Relaxed structures from a DFT study of an ordered monolayer of the carboxylic acid C13H10O2 (R-COOH → RCOO* + ½ H2, R = biphenyl-4-yl) on bare Au(111)

They can include metastable forms, forms that only their symmetry keeps from distorting, and reference structures, such as a clean host or a free molecule. Many lattices were held, and may come from another functional. Learned potentials proposed many of the starting structures, and made any amorphous part.

A slab (24 Au, 26 C, 18 H and 4 O atoms), relaxed in rev-vdW-DF2 with the first 12 atoms held:
72
Lattice="5.7987 5.0219 0 -2.8994 5.0219 0 0 0 36" pbc="T T F"
Au 0 1.674 1
Au -1.45 4.185 1
Au 1.45 4.185 1
Au 4.349 4.185 1
Au 0 6.696 1
Au 2.899 6.696 1
Au 0 3.348 3.367
Au 2.899 3.348 3.367
Au -1.45 5.859 3.367
Au 1.45 5.859 3.367
Au 4.349 5.859 3.367
Au 2.899 8.37 3.367
Au -0.015 0.034 5.73
Au 2.886 5.059 5.714
Au 1.441 7.542 5.737
Au 1.446 2.523 5.758
Au -0.037 5.044 5.772
Au 4.322 7.56 5.826
Au 0.017 1.756 8.126
Au 1.451 4.24 8.082
Au 4.344 4.25 8.052
Au -1.445 4.286 8.166
Au 2.903 6.739 8.174
Au 0.039 6.791 8.159
O 0.098 1.55 10.312
O -1.93 4.448 10.346
O 2.589 6.211 10.348
O 0.398 6.88 10.39
C 0.46 0.468 10.884
C 1.471 6.439 10.925
C 0.24 0.411 12.362
H 3.11 4.83 12.407
C 1.399 6.148 12.393
H -0.153 2.525 12.536
H 3.459 8.326 12.47
H 2.569 2.38 12.675
C 2.312 5.277 13.006
C 3.238 9.232 13.038
C -0.081 1.576 13.074
C 0.388 6.739 13.161
C -0.276 1.518 14.449
C 2.199 4.991 14.366
C 3.03 9.18 14.414
C 0.302 6.477 14.521
H 2.92 4.316 14.834
H 3.059 8.213 14.925
H -0.492 2.438 15
C -0.167 0.3 15.145
C 1.197 5.595 15.148
H -0.505 6.924 15.105
H 1.364 3.187 16.413
C 1.07 5.322 16.597
C 5.429 5.257 16.608
H 3.72 6.585 16.616
H -1.602 3.92 16.959
C 1.191 4.017 17.103
H 0.743 7.397 17.135
C 4.396 5.982 17.227
C -2.438 4.458 17.412
C 0.809 6.368 17.5
C 1.047 3.758 18.466
C 4.193 5.9 18.603
H 1.113 2.729 18.828
C 3.163 9.407 18.791
C 0.681 6.112 18.865
H 3.365 6.446 19.056
H -1.963 3.774 19.396
C 0.797 4.808 19.353
C 5.025 5.101 19.391
H 0.5 6.944 19.551
H 0.688 4.61 20.422
H 4.862 5.036 20.47

A slab (24 Au, 26 C, 18 H and 4 O atoms), relaxed in rev-vdW-DF2 with the first 12 atoms held:
72
Lattice="-4.3491 7.5328 0 -4.3491 -2.5109 0 0 0 36" pbc="T T F"
Au -4.349 -0.837 1
Au -1.45 -0.837 1
Au -5.799 1.674 1
Au -2.899 1.674 1
Au -7.248 4.185 1
Au -4.349 4.185 1
Au -2.899 -1.674 3.367
Au -4.349 0.837 3.367
Au -1.45 0.837 3.367
Au -5.799 3.348 3.367
Au -2.899 3.348 3.367
Au -4.349 5.859 3.367
Au -5.779 -0.016 5.713
Au -4.353 2.535 5.717
Au -2.896 -0.024 5.768
Au -8.675 5.009 5.798
Au -5.793 5.046 5.804
Au -2.917 5.03 5.774
Au -4.319 -0.8 8.137
Au -5.759 1.646 8.074
Au -2.893 1.707 8.066
Au -1.419 -0.794 8.174
Au -7.188 4.165 8.156
Au -4.297 4.167 8.162
O -4.725 -0.86 10.315
O -6.883 4.072 10.349
O -1.41 -0.394 10.379
O -4.596 3.893 10.36
C -0.987 0.691 10.898
C -5.748 3.921 10.913
H -4.725 0.349 12.421
C -1.226 0.874 12.367
C -5.775 3.773 12.405
H -7.922 3.942 12.506
H -2.156 -1.056 12.603
H -3.636 3.545 12.604
C -5.177 -0.454 13.008
C -1.825 -0.15 13.113
C -4.589 3.618 13.135
C -7 3.846 13.082
C -5.333 -0.324 14.386
C -1.982 -0.012 14.49
C -4.628 3.59 14.528
C -7.033 3.815 14.472
H -5.006 0.596 14.879
H -7.993 3.896 14.99
H -2.438 -0.824 15.064
C -1.542 1.148 15.148
H -3.695 3.493 15.09
C -5.847 3.709 15.216
C -1.635 1.263 16.629
H -3.783 1.524 16.672
C -5.904 3.77 16.702
H -5.079 5.769 16.8
H -3.853 -1.496 16.934
H -6.75 1.79 16.951
C -2.869 1.458 17.267
C -4.823 -1.337 17.413
C -5.484 4.93 17.372
C -6.422 2.705 17.454
C -2.94 1.58 18.656
C -4.896 -1.235 18.804
C -6.519 2.799 18.843
C -5.596 5.031 18.76
H -3.912 1.746 19.128
H -5.275 5.95 19.256
H -3.98 -1.311 19.394
C -1.779 1.486 19.428
H -6.927 1.957 19.408
C -6.114 3.965 19.498
H -1.834 1.578 20.516
H -6.206 4.043 20.585

A slab (24 Au, 26 C, 18 H and 4 O atoms), relaxed in rev-vdW-DF2 with the first 12 atoms held:
72
Lattice="5.7987 5.0219 0 -2.8994 5.0219 0 0 0 36" pbc="T T F"
Au 0 1.674 1
Au -1.45 4.185 1
Au 1.45 4.185 1
Au 4.349 4.185 1
Au 0 6.696 1
Au 2.899 6.696 1
Au 0 3.348 3.367
Au 2.899 3.348 3.367
Au -1.45 5.859 3.367
Au 1.45 5.859 3.367
Au 4.349 5.859 3.367
Au 2.899 8.37 3.367
Au 1.416 2.528 5.709
Au -0.045 5.031 5.733
Au 1.435 7.55 5.717
Au 2.902 5.044 5.763
Au 5.756 5.03 5.801
Au 4.325 7.567 5.809
Au -0.026 6.74 8.048
Au -0.001 1.74 8.112
Au 1.418 4.23 8.088
Au 2.875 6.726 8.095
Au 4.31 4.186 8.191
Au -1.449 4.275 8.217
O 0.215 1.705 10.286
O 2.698 6.744 10.259
O 1.296 8.555 10.412
O -1.566 4.729 10.466
C 0.786 0.759 10.934
C 1.955 7.574 10.891
H 0.326 3.049 12.304
C 0.772 0.942 12.42
H 3.528 5.943 12.351
C 1.874 7.325 12.365
H 3.099 3.626 12.668
H -1.695 3.895 12.836
C 0.482 2.199 12.974
C 2.78 6.44 12.971
C 0.917 7.979 13.149
C -1.906 4.873 13.268
C 2.743 6.237 14.347
C 0.402 2.353 14.354
C 0.88 7.763 14.522
C -2.011 5.03 14.646
H 0.208 3.345 14.773
H 3.486 5.584 14.813
H 3.007 3.225 15.124
C 1.795 6.9 15.147
C 0.588 1.257 15.216
H -1.907 4.157 15.293
H 2.023 4.558 16.514
H -1.257 2.709 16.593
C 1.768 6.705 16.613
C 0.458 1.394 16.683
H -0.772 5.114 17.138
H 1.502 8.808 17.068
C -0.547 2.199 17.247
C 1.921 5.425 17.173
C 1.592 7.798 17.48
C -1.58 5.723 17.55
C -0.689 2.306 18.629
C 1.895 5.239 18.555
C -1.717 5.834 18.933
C 1.577 7.614 18.862
H -1.494 2.918 19.038
H 1.988 4.229 18.963
C 1.727 6.335 19.404
C 0.176 1.613 19.479
H 1.461 8.482 19.517
H -1.022 5.301 19.586
H 1.712 6.193 20.488
H 0.064 1.696 20.563

A slab (28 Au, 26 C, 18 H and 4 O atoms), relaxed in rev-vdW-DF2 with the first 14 atoms held:
76
Lattice="-2.8994 10.0437 0 -4.3491 -2.5109 0 0 0 36" pbc="T T F"
Au -4.349 -0.837 1
Au -1.45 -0.837 1
Au -2.899 1.674 1
Au -4.349 4.185 1
Au -1.45 4.185 1
Au -5.799 6.696 1
Au -2.899 6.696 1
Au -2.899 -1.674 3.367
Au -4.349 0.837 3.367
Au -1.45 0.837 3.367
Au -5.799 3.348 3.367
Au -2.899 3.348 3.367
Au -4.349 5.859 3.367
Au -2.899 8.37 3.367
Au -4.341 -2.489 5.749
Au -4.363 2.533 5.744
Au -2.931 5.021 5.737
Au -4.371 7.554 5.725
Au -2.93 0.048 5.785
Au -1.445 2.499 5.793
Au -5.8 5.05 5.789
Au -1.475 -0.838 8.072
Au -1.521 4.221 8.092
Au -2.981 6.689 8.116
Au -4.416 -0.829 8.2
Au -2.972 1.676 8.177
Au -4.435 4.187 8.166
Au -5.874 6.691 8.166
O -2.825 2.223 10.348
O -5.537 7.102 10.333
O -3.832 -0.989 10.391
O -4.352 3.934 10.398
C -5.864 8.23 10.843
C -3.442 3.196 10.904
H -1.029 2.742 11.938
H -3.791 6.93 12.059
C -5.122 8.634 12.078
H -3.303 0.436 12.273
C -2.998 3.54 12.289
C -4.061 7.857 12.572
C -2.546 -0.207 12.718
C -1.673 3.264 12.652
H -4.883 4.391 12.903
C -3.85 4.187 13.196
C -3.366 8.269 13.707
C -1.881 0.174 13.876
C -1.197 3.671 13.892
H -2.55 7.648 14.088
H -4.5 0.987 14.152
H -2.142 1.116 14.363
C -3.735 9.439 14.399
C -3.376 4.551 14.454
C -2.033 4.324 14.814
H -5.441 6.725 15.058
H -4.056 5.001 15.181
C -3.077 9.839 15.66
C -6.052 7.126 15.871
C -1.485 4.788 16.105
H -2.66 6.601 16.152
H -4.51 0.585 16.363
H -2.006 0.531 16.555
C -0.934 0.374 16.696
C -1.913 5.999 16.675
C -4.835 1.546 16.77
C -5.458 7.476 17.083
H -4.388 7.322 17.231
C -0.341 0.719 17.91
C -5.709 3.957 17.866
C -4.285 2.011 17.963
C -6.224 8.034 18.11
H -6.038 4.916 18.274
H -3.519 1.419 18.471
C -4.716 3.22 18.515
H -0.947 1.168 18.701
H -5.753 8.309 19.057
H -4.275 3.591 19.444

A slab (28 Au, 26 C, 18 H and 4 O atoms), relaxed in rev-vdW-DF2 with the first 14 atoms held:
76
Lattice="-7.2484 2.5109 0 -5.7987 -5.0219 0 0 0 36" pbc="T T F"
Au -8.698 -3.348 1
Au -5.799 -3.348 1
Au -10.148 -0.837 1
Au -7.248 -0.837 1
Au -4.349 -0.837 1
Au -1.45 -0.837 1
Au -5.799 1.674 1
Au -7.248 -4.185 3.367
Au -11.598 -1.674 3.367
Au -8.698 -1.674 3.367
Au -5.799 -1.674 3.367
Au -2.899 -1.674 3.367
Au -7.248 0.837 3.367
Au -4.349 0.837 3.367
Au -7.246 -2.521 5.742
Au -4.344 -2.539 5.746
Au -2.899 -0.029 5.71
Au -7.237 2.468 5.718
Au -10.175 -2.534 5.8
Au -8.691 -0.057 5.768
Au -5.778 -0.042 5.787
Au -8.693 -3.424 8.123
Au -5.831 -3.407 8.115
Au -4.319 -0.919 8.119
Au -1.433 -0.863 8.07
Au -10.171 -0.921 8.169
Au -7.272 -0.918 8.169
Au -5.828 1.613 8.161
O -3.771 -0.919 10.298
O -6.943 -0.756 10.382
O -10.241 -0.561 10.381
O -6.085 1.37 10.358
C -3.219 -1.918 10.878
C -6.423 0.275 10.926
H -2.941 0.455 12.148
C -2.78 -1.692 12.288
C -6.163 0.209 12.398
H -6.335 -1.937 12.507
H -11.711 -2.682 12.575
H -9.739 -1.278 12.692
C -2.674 -0.387 12.791
C -6.131 -1.021 13.068
C -9.699 -0.269 13.108
C -5.881 1.386 13.105
C -2.247 -0.178 14.097
C -5.803 -1.071 14.42
C -9.303 -0.052 14.423
H -7.979 -4.178 14.482
C -5.569 1.331 14.458
H -5.723 -2.042 14.917
C -1.942 -1.26 14.942
H -11.177 -2.762 15.002
H -9.021 -0.904 15.048
C -5.515 0.102 15.142
H -6.129 -4.303 15.869
C -1.492 -1.044 16.332
H -9.571 -3.305 16.47
C -5.154 0.053 16.575
C -0.654 0.036 16.659
H -6.445 -1.622 17.04
H -9.803 -0.24 17.134
C -4.246 0.978 17.123
C -5.71 -0.913 17.431
C -9.119 0.584 17.358
C -5.983 -4.811 17.96
H -5.305 -3.983 18.184
C -3.908 0.941 18.473
C -8.661 0.767 18.662
C -5.373 -0.949 18.784
H -8.98 -3.366 18.868
C -7.809 1.83 18.967
C -4.472 -0.023 19.311
H -5.831 -1.7 19.434
H -8.974 0.073 19.446
H -7.43 1.958 19.983
H -4.204 -0.057 20.37

A slab (28 Au, 26 C, 18 H and 4 O atoms), relaxed in rev-vdW-DF2 with the first 14 atoms held:
76
Lattice="-7.2484 2.5109 0 -5.7987 -5.0219 0 0 0 36" pbc="T T F"
Au -8.698 -3.348 1
Au -5.799 -3.348 1
Au -10.148 -0.837 1
Au -7.248 -0.837 1
Au -4.349 -0.837 1
Au -1.45 -0.837 1
Au -5.799 1.674 1
Au -7.248 -4.185 3.367
Au -11.598 -1.674 3.367
Au -8.698 -1.674 3.367
Au -5.799 -1.674 3.367
Au -2.899 -1.674 3.367
Au -7.248 0.837 3.367
Au -4.349 0.837 3.367
Au -10.158 -2.551 5.734
Au -7.251 -2.531 5.712
Au -4.333 -2.523 5.724
Au -7.251 2.477 5.719
Au -2.888 -0.062 5.796
Au -8.655 -0.03 5.785
Au -5.78 -0.018 5.793
Au -5.784 -3.378 8.046
Au -8.685 -3.377 8.116
Au -10.133 -0.859 8.111
Au -7.247 -0.906 8.149
Au -5.76 1.687 8.129
Au -4.332 -0.879 8.188
Au -1.422 -0.852 8.17
O -6.961 -1.256 10.343
O -6.053 1.882 10.329
O -4.669 -1.164 10.399
O -1.092 -0.809 10.381
C -5.819 -1.364 10.913
C -7.182 1.745 10.915
H -7.772 -2.758 12.173
C -5.851 -1.789 12.348
C -7.122 1.591 12.398
H -9.018 0.577 12.493
H -10.992 -2.481 12.585
C -6.95 -2.503 12.847
H -3.932 -0.922 12.802
C -8.162 0.937 13.068
C -5.998 2.025 13.115
C -4.78 -1.484 13.199
C -6.977 -2.898 14.181
C -8.065 0.695 14.434
H -7.818 -3.494 14.547
C -4.826 -1.862 14.536
C -5.919 1.801 14.485
H -8.849 0.12 14.933
H -10.85 -2.853 15.04
C -5.925 -2.57 15.056
H -4.008 -1.572 15.202
C -6.941 1.117 15.169
C -5.977 -2.939 16.486
H -4.696 0.485 16.569
C -6.834 0.816 16.611
H -3.854 -3.326 16.662
H -8.111 -2.626 16.67
H -1.697 -1.429 17.012
C -4.81 -3.285 17.191
C -7.197 -2.931 17.187
C -5.592 0.508 17.195
C -7.975 0.803 17.433
C -4.86 -3.611 18.545
C -7.246 -3.252 18.542
C -5.497 0.184 18.547
C -7.879 0.485 18.786
H -4.525 -0.083 18.972
H -8.204 -3.22 19.07
H -11.191 -1.39 19.065
C -6.078 -3.595 19.227
C -6.64 0.168 19.348
H -8.779 0.493 19.408
H -6.118 -3.856 20.287
H -6.567 -0.097 20.406

A slab (16 Au, 13 C, 9 H and 2 O atoms), relaxed in rev-vdW-DF2 with the first 8 atoms held:
40
Lattice="5.7987 0 0 2.8994 5.0219 0 0 0 36" pbc="T T F"
Au 2.899 1.674 1
Au 5.799 1.674 1
Au 4.349 4.185 1
Au 7.248 4.185 1
Au 1.45 0.837 3.367
Au 4.349 0.837 3.367
Au 2.899 3.348 3.367
Au 5.799 3.348 3.367
Au 4.321 2.491 5.721
Au 5.775 5.008 5.742
Au 8.665 5.005 5.723
Au 7.245 2.507 5.78
Au 5.731 1.631 8.079
Au 4.257 4.134 8.096
Au 2.808 1.617 8.161
Au 7.15 4.13 8.165
O 3.347 1.585 10.34
O 7.311 4.578 10.369
C 4.176 0.731 10.816
H 4.607 3.27 11.603
C 4.999 1.183 11.979
C 5.139 2.555 12.233
H 2.698 4.213 12.555
C 5.711 0.259 12.759
C 5.987 2.993 13.244
H 6.124 4.064 13.403
C 0.745 0.703 13.78
C 6.709 2.078 14.031
H 4.157 4.994 14.412
H 3.412 1.168 14.575
C 1.827 2.55 15.091
C 3.089 1.955 15.261
H 6.284 4.076 15.836
C 7.264 3.606 15.946
C 3.957 2.397 16.259
H 4.941 1.934 16.358
C 8.128 4.04 16.951
C 3.58 3.439 17.111
H 7.819 4.851 17.615
H 4.261 3.783 17.893

A slab (16 Au, 13 C, 9 H and 2 O atoms), relaxed in rev-vdW-DF2 with the first 8 atoms held:
40
Lattice="-2.8994 5.0219 0 -4.3491 -2.5109 0 0 0 36" pbc="T T F"
Au -4.349 -0.837 1
Au -1.45 -0.837 1
Au -5.799 1.674 1
Au -2.899 1.674 1
Au -2.899 -1.674 3.367
Au -4.349 0.837 3.367
Au -1.45 0.837 3.367
Au -2.899 3.348 3.367
Au -0.014 -0.008 5.733
Au -4.348 2.509 5.742
Au -1.47 2.497 5.739
Au -2.895 0.008 5.801
Au -4.413 -0.872 8.114
Au -1.52 -0.878 8.146
Au -5.833 1.646 8.06
Au -2.961 1.631 8.201
O -3.908 4.142 10.305
O -2.78 2.148 10.414
C -3.058 3.329 10.816
H -4.143 -1.614 11.434
C -2.268 3.87 11.963
C -6.508 2.747 12.122
H -1.617 1.948 12.689
C -5.901 0.519 12.825
C -5.703 3.28 13.12
H -2.729 -0.655 13.182
C -5.119 1.06 13.839
C -4.998 2.455 14.019
H -1.551 0.088 14.52
H -4.592 0.37 14.501
C -4.174 3.033 15.11
C -1.1 -0.596 15.24
H -3.644 1.13 16.02
C -3.539 2.215 16.065
H -4.559 -1.479 16.33
C -0.331 -0.053 16.267
C -2.766 2.757 17.091
C -2.606 4.14 17.2
H -2.288 2.089 17.812
H -6.34 2.056 17.996

A slab (16 Au, 13 C, 9 H and 2 O atoms), relaxed in rev-vdW-DF2 with the first 8 atoms held:
40
Lattice="5.7987 0 0 2.8994 5.0219 0 0 0 36" pbc="T T F"
Au 2.899 1.674 1
Au 5.799 1.674 1
Au 4.349 4.185 1
Au 7.248 4.185 1
Au 1.45 0.837 3.367
Au 4.349 0.837 3.367
Au 2.899 3.348 3.367
Au 5.799 3.348 3.367
Au 2.908 0.009 5.732
Au 5.791 0.004 5.73
Au 4.349 2.507 5.724
Au 1.448 2.493 5.767
Au 2.91 1.607 8.149
Au 5.793 1.605 8.147
Au 7.246 4.133 8.122
Au 4.353 4.167 8.062
O 3.209 2.119 10.32
O 5.495 1.964 10.354
C 4.37 2.383 10.795
H 2.411 4.048 11.599
C 4.414 3.328 11.951
C 3.306 4.146 12.217
H 6.443 2.838 12.497
C 5.584 3.477 12.712
C 0.474 0.079 13.225
H 5.42 0.741 13.393
C 5.638 4.425 13.729
C 1.638 0.241 13.994
H 6.536 4.499 14.348
H 3.695 1.937 14.518
C 1.708 1.267 15.057
C 2.862 2.052 15.217
H 5.523 0.874 15.829
C 6.425 1.482 15.929
C 2.936 3.015 16.223
H 3.835 3.628 16.314
C 6.504 2.438 16.942
C 1.86 3.21 17.092
H 5.66 2.576 17.621
H 7.719 3.963 17.881
